First-principles data

* ordered La2GaAl2Sn0.5Ge0.5 (Imm2): r2SCAN (remark: doubtful: the cell and its end members may not have kept one structure) ΔE_mix vs. P-6m2 La2GaAl2Ge and P-6m2 La2GaAl2Sn -0.845 meV/atom